* AlNi2Hf2Sb (space group I-42d): HISS+SOC calculated bandgap 0.5 eV
* marcasite-type ruthenium dinitride, (100) face, 4.1 Å slab: HSE06 calculated bandgap 0.0 eV
* Ti3Pb2O8 (space group C2/m), (110) face, 5.3 Å slab: HISS calculated bandgap 4.8 eV
* Nb2Ru3Al (space group P4/mmm): optB86b-vdW calculated bandgap 0.0 eV
* ThNa2As2 (space group P-3m1), (10-11) face, 17.2 Å slab: HISS calculated bandgap 0.7 eV
* Ru7Co (space group P-6m2): N12 calculated bandgap 0.0 eV
* Y2SSe2 (space group Immm), (010) surface, 5.6 Å film: WC calculated bandgap 1.7 eV
* ordered MgSe0.5Te0.5 (space group I-42d): HISS calculated bandgap 3.6 eV